Within r2SCAN-D4//ωB97X-D3(BJ), gaseous SnF2 (name: tin difluoride) (remark: not checked against measurements) is found to have a vertical ionization energy of 11.07 eV, an AIE of 10.89 eV, an E(neutral) − E(anion) with both at the neutral equilibrium geometry of 1.02 eV, an EA_ad of 1.16 eV and an anion vertical detachment energy of 1.26 eV.